{"compound": "Si(100)-(2×1), with one H on each dimer atom", "system": "etch step I(g) → I (on its neighbour Si), with the surface's Si-Si (the named bond) parted, and Si-H formed (the first reaction of I• near the Si-Si dimer bond of (*Si)2(*SiH)SiI), 1.18 nm² cell", "method": "r2SCAN+rVV10", "remark": "not checked against measurements; the gas has taken charge in one state, which semilocal DFT tends to put too low; without the halogen atom's spin-orbit coupling", "adsorption energy E_ads prior to reaction, with negative values for exothermic adsorption [eV]": -0.55}
{"compound": "α-cristobalite SiO2(101) with a single-silanol surface concentration of 4.9 × 10¹⁴ cm⁻²", "system": "reaction O-SiH(NMe2)2* + H2O → O-Si(NMe2)2(OH)* + H2 (co-reactant's ligand exchange; following O-H* + SiH(NMe2)3 → O-SiH(NMe2)2* + HNMe2; the grafted Si is bonded to one O of the surface), lateral cell size 1.63 nm²", "method": "r2SCAN+rVV10", "remark": "not checked against measurements", "binding energy of the reactant to the surface (negative if bound) [eV]": -0.70, "energy of reaction ΔEr (reactants and products both separated) [eV]": -1.12, "reaction energy from separated reactants to separated products at the most favorable site found [eV]": -1.30, "pre-desorption reaction energy E_rxn (vs. separated reactants) [eV]": -0.75}
{"compound": "InN (11-20) surface, otherwise clean", "system": "reaction NH3(g) + H* → NH2* + H2(g) (exchange with a surface group; the molecule's H atom bonds to the surface group's H atom, and the rest of the molecule stays on the surface) at a surface In atom, lateral cell area of 1.40 nm²", "method": "HSE06-D3(BJ)//r2SCAN+rVV10", "remark": "not checked against measurements", "E_ads of the unreacted molecule (negative = bound) [eV]": -1.67, "E_rxn (separated products vs. separated reactants) [eV]": 0.20, "pre-desorption reaction energy, from separated reactants to adsorbed products [eV]": 0.01, "ΔE_des of the gaseous product [eV]": 0.19}
{"compound": "β-Si3N4(0001) with 6.0 Si-H and 6.0 NH per nm²", "system": "etch step (*N)2(*NH)SiH + HF(g) → (*N)2(*NH)SiF + H2(g) (HF replacing H), 1.50 nm² slab model", "method": "HSE06-D3(BJ)//r2SCAN+rVV10 with a CCSD(T) cluster correction", "remark": "not checked against measurements", "adsorption energy ΔE_ads of the unreacted species (more negative = more strongly bound) [eV]": -0.43, "energy of reaction for infinitely separated reactants and products [eV]": -1.52, "energy change on forming the adsorbed products from the separated reactants [eV]": -1.60, "E_des of the gaseous product [eV]": 0.08}
{"compound": "AlN(0001) with adsorbed H", "system": "reaction H2O(g) + H* → OH* + H2(g) (exchange with a surface group; the molecule's H atom bonds to the surface group's H atom, and the rest of the molecule stays on the surface) at a surface Al atom, H-covered to 0.75 monolayer, 1.00 nm² periodic surface cell", "method": "ωB97M-V//r2SCAN+rVV10", "remark": "not checked against measurements", "E_ads of the unreacted molecule (negative = bound) [eV]": -2.16, "E_rxn (separated products vs. separated reactants) [eV]": -1.70, "pre-desorption reaction energy, from separated reactants to adsorbed products [eV]": -1.69, "ΔE_des of the gaseous product [eV]": -0.02}
{"compound": "otherwise hydrogen-covered germanium (110) surface", "system": "reaction C2H4(g) → C2H4* (addition to dangling bonds; one C atom bonds to each site) at two top atoms that face each other across a trough (bare Ge and bare Ge), lateral cell area of 1.36 nm²", "method": "HSE06-D3(BJ)//r2SCAN+rVV10", "remark": "not checked against measurements", "E_ads of the unreacted molecule (negative = bound) [eV]": -0.63, "reaction energy ΔE, separated reactants → product [eV]": -2.30}
{"compound": "clean MgO(100)", "system": "ligand transfer O* + GeF4 → O-GeF3* + F*, which hands F to a top Mg atom (originally bonded to 5 O), A = 1.41 nm² per surface cell", "method": "RPBE//r2SCAN+rVV10", "remark": "not checked against measurements", "adsorption energy E_ads prior to reaction, with negative values for exothermic adsorption [eV]": -1.13, "ΔE_rxn (separated reactants → product) [eV]": 0.49}
{"compound": "hydroxylated α-phase Al2O3(0001) at 15.3 bridging OH per nm²", "system": "reaction O-H* + Sn(tBu)(NMe2)3 → O-Sn(tBu)(NMe2)2* + HNMe2 (first ligand exchange), lateral cell size 1.37 nm²", "method": "RPBE//r2SCAN+rVV10", "remark": "not checked against measurements", "binding energy of the reactant to the surface (negative if bound) [eV]": 0.81, "reaction energy from separated reactants to separated products at the most favorable site found [eV]": 0.41, "pre-desorption reaction energy E_rxn (vs. separated reactants) [eV]": 2.17}
{"compound": "bare rutile TiO2(110)", "system": "reaction NH3 → NH2* + H* (dissociative adsorption), lateral cell area of 1.15 nm²", "method": "ωB97M-V//r2SCAN+rVV10", "remark": "not checked against measurements; sensitive to the slab's thickness", "E_ads of the unreacted molecule (negative = bound) [eV]": -1.42, "reaction energy ΔE, separated reactants → product [eV]": -0.75}
{"compound": "hydroxylated monoclinic HfO2(-111), with 2.3 terminal OH and 2.3 bridging OH per nm²", "system": "reaction O-H* + InCp → O-In* + CpH (first ligand exchange), lateral cell size 1.31 nm²", "method": "rev-vdW-DF2//r2SCAN+rVV10", "remark": "not checked against measurements", "binding energy of the reactant to the surface (negative if bound) [eV]": -0.72, "reaction energy from separated reactants to separated products at the most favorable site found [eV]": -0.12}
{"compound": "clean GaAs(110) surface", "system": "etch step *GaCl2 + HCl(g) → *GaCl2-Cl + H (on 1 As), where Cl is shared with Ga (HCl splitting its H-Cl bond; once the site has reacted with 2 HCl), 1.35 nm² slab model", "method": "rev-vdW-DF2//r2SCAN+rVV10", "remark": "not checked against measurements", "adsorption energy ΔE_ads of the unreacted species (more negative = more strongly bound) [eV]": -0.37, "ΔE (separated reactants → product) [eV]": -0.76}
{"compound": "fluorinated (10-10)-oriented wurtzite ZnO, fluorine areal density 11.9×10¹⁴ cm⁻²", "system": "ligand transfer F* + CH3OH → OCH3* + HF, which hands OCH3 to a top Zn atom (originally bonded to 4 F and 1 O), A = 1.34 nm² per surface cell", "method": "rev-vdW-DF2//r2SCAN+rVV10", "remark": "not checked against measurements; the surface is metastable, as it has a lower form", "adsorption energy E_ads prior to reaction, with negative values for exothermic adsorption [eV]": -0.76, "reaction energy at infinite separation of both reactants and products [eV]": -0.09, "energy of the adsorbed product state with respect to the separated reactants [eV]": -0.38, "energy change on desorption of the gaseous product [eV]": 0.29}
{"compound": "hydrogen-terminated (001) surface of GaP with 2×2 periodicity", "system": "reaction Zn(C2H5)2(g) + H* → ZnC2H5* + C2H6(g) (exchange with a surface group; the molecule's C atom bonds to the surface group's H atom, and the rest of the molecule stays on the surface) at a surface P atom, each dimer capped by a single H, 1.18 nm² supercell", "method": "RPBE//r2SCAN+rVV10", "remark": "not checked against measurements", "binding energy of the reactant to the surface (negative if bound) [eV]": 0.47, "energy of reaction ΔEr (reactants and products both separated) [eV]": -1.11, "pre-desorption reaction energy E_rxn (vs. separated reactants) [eV]": -0.70, "energy required to desorb the gaseous product [eV]": -0.41}
{"compound": "GaN(0001)-(2×2):H with N adatoms", "system": "reaction NH2(g) + H* → NH3(g) (abstraction by a radical) at a surface N adatom, lateral cell area of 1.05 nm²", "method": "rev-vdW-DF2//r2SCAN+rVV10", "remark": "not checked against measurements; the surface has already gained unpaired spins", "E_ads of the unreacted molecule (negative = bound) [eV]": -1.71}
{"compound": "hydroxylated hexagonal La2O3(0001), with 10.0 OH per nm²", "system": "reaction OH* + aniline → NHPh* + H2O (surface group's replacement), 1.20 nm² cell", "method": "HSE06-D3(BJ)//r2SCAN+rVV10", "remark": "not checked against measurements; a more strongly bound state lies off this path", "E_ads of the unreacted molecule (negative = bound) [eV]": -1.04}
{"compound": "hydroxylated bixbyite In2O3(111), with 3.4 bridging OH per nm²", "system": "reaction O-Ga(NMe2)2* + H2O → O-Ga(NMe2)(OH)* + HNMe2 (co-reactant's ligand exchange; following O-H* + Ga(NMe2)3 → O-Ga(NMe2)2* + HNMe2; the grafted Ga is bonded to two O of the surface), 1.78 nm² cell", "method": "RPBE//r2SCAN+rVV10", "remark": "not checked against measurements", "E_ads of the unreacted molecule (negative = bound) [eV]": -0.59, "E_rxn (separated products vs. separated reactants) [eV]": -0.46, "reaction energy at the most stable site found, from separated reactants to separated products [eV]": -0.46, "pre-desorption reaction energy, from separated reactants to adsorbed products [eV]": -0.19, "ΔE_des of the gaseous product [eV]": -0.28}